DFT results

LDA predicts that ZnSnO2 (space group P4mm, no. 99) has an elastic modulus C11 of 104.0 GPa, an elastic modulus C12 of 95.35 GPa, an elastic modulus C13 of 9.36 GPa, an elastic modulus C33 of 20.46 GPa and an elastic modulus C44 of -7.71 GPa.
PBEsol+D3 gives ordered Mg0.5Zn0.5Cu3 (space group P4/mmm, no. 123) a DOS near EF (about ±0.2 eV) of 0.295 states/eV per atom.
LDA gives CdHgZnS3 (space group Imm2, no. 44) a lattice parameter along the a axis of 3.958 Å, a length of lattice vector b of 3.965 Å, a c of 17.10 Å, a D_calc of 5.874 g/cm³ and a mean nearest-neighbor separation of 2.410 Å.
r²SCAN predicts that ZnBi2SnO6 (space group R3, no. 146) has a theoretical smallest valence-to-conduction band gap at the same k-point of 3.687 eV.